Calculated properties

Calculations on Pd4Mg3Al [P4/mmm] (P4/mmm order with 33% unlike pairs) with mBEEF yield a D(E) averaged from about 0.4 eV below to about 0.4 eV above EF of 0.350 states/eV per atom.